DFT results

Compound	Symmetry	Method	Remark	Energy per atom referenced to the R-3m structure [meV/atom]
ordered Mg₀.₅Cd₀.₅Cl	#12	RPA@r2SCAN	doubtful: it includes the strain energy of another functional's geometry	-21.38